Simulation summary

GGA-PBEsol gives MgPb₄SSe₄ in I4/m, no. 87 a volume of 26.3 Å³ per atom.

HSE06 hybrid DFT gives Ca2AuO2Cl in R-3m (-2% biaxial strain in the (0001) plane) a lattice constant a of 3.688 Å, a lattice constant c of 28.33 Å, a density of 5.144 g/cm³, a mean distance to the nearest neighbour of 2.242 Å, a shortest distance from Ca to its first shell of neighbours of 2.219 Å and a longest distance from Ca to its first shell of neighbours of 2.219 Å.

HSE06 hybrid DFT predicts that Ti₁₂CO₃N₂ in Cmm2, no. 35 (P = 7.5 GPa) has a density of states within about 0.4 eV of the Fermi level of 0.356 states/eV per atom.

r2SCAN+rVV10 predicts that Co₃FeSe₄S₄ in C2/m, no. 12 has a density of states within about 0.4 eV of the Fermi level of 0.582 states/eV per atom, a spin polarisation near the Fermi level of -8.86 % and a largest spin moment on one atom of 2.297 μB.

GGA-PBEsol gives Mn₃AuN in P4̄m2, no. 115 (+3% equibiaxial strain in (110)) a reflectance at 589 nm of 52.79 %, a refractive index at 589 nm of 3.484, a refractive index at 193 nm of 1.418 and an extinction coefficient at 193 nm of 2.227.

HSE06 hybrid DFT predicts that ordered In₀.₈Ga₀.₂P₀.₂Sb₀.₈ in R3m, no. 160 has a calculated band gap of 0.00 eV.

GFN1-xTB (tight binding) gives HfSi₅C₃Ge₃ in P3m1, no. 156 a volume of 16.6 Å³ per atom.

MS1 predicts that W in Pm-3n (-0.5% uniaxial strain along [110]) (remark: doubtful) has a density of states within about 0.2 eV of the Fermi level of 0.342 states/eV per atom.

PET-OMAD-S+D3(BJ) (machine-learned potential) gives NaCd2InSe4 in I-42m a shear modulus (Hill average) of 8.61 GPa, a Young's modulus (Hill average) of 24.26 GPa, an elastic constant C11 of 55.28 GPa, an elastic constant C12 of 41.96 GPa, an elastic constant C13 of 41.02 GPa and an elastic constant C33 of 46.25 GPa.

r2SCAN meta-GGA predicts that Cu₃AsTe₄ in Pmn2₁, no. 31 (-1.5% equibiaxial strain in (001)) has a lattice constant a of 8.294 Å, a lattice constant b of 7.122 Å, a lattice constant c of 7.024 Å, a density of 6.211 g/cm³, a mean distance to the nearest neighbour of 2.537 Å and a shortest distance from Te to its first shell of neighbours of 2.512 Å.

BLYP gives η2-AlCu in C2/m a density of states within about 0.2 eV of the Fermi level of 0.222 states/eV per atom.

GGA-PBEsol gives Ba₃InO in Pm3̄m, no. 221 a bulk modulus of 37 GPa.

r2SCAN meta-GGA gives Hg₂Mg₅S₇ in I4̄m2, no. 119 an elastic constant C13 of 52.78 GPa, an elastic constant C33 of 70.74 GPa, an elastic constant C44 of 28.22 GPa, a Poisson's ratio (Hill average) of 0.357, a longitudinal speed of sound in a polycrystal of 4.745 km/s and a transverse speed of sound in a polycrystal of 2.239 km/s.

GAM predicts that Sr₂RhFeGe₂ in P4̄m2, no. 115 has a volume of 24.6 Å³ per atom.

HSE06 hybrid DFT predicts that Mg3Hg3Se4Te2 in P3m1 has a volume of 30.0 Å³ per atom.

r2SCAN+D3(BJ) predicts that Hf3ZrSe3Te5 in P3m1 (at 3 GPa) has a volume of 26.4 Å³ per atom.